Simulation summary

| Crystal | Space group | Case | Method | Calculated energy gap [eV] |
|---|---|---|---|---|
| LiCaN | No. 131 | - | HSE06 | 2.06 |
| Ba$_4$Fe$_4$O$_{11}$ | No. 1 | - | HSE06 | 1.84 |
| TlAs$_3$O$_8$ | No. 147 | - | DD-r²SCANH with spin-orbit coupling | 4.88 |
| NaPH$_2$ | No. 15 | start: r²SCAN | GW (G0W0@r²SCAN) | 4.15 |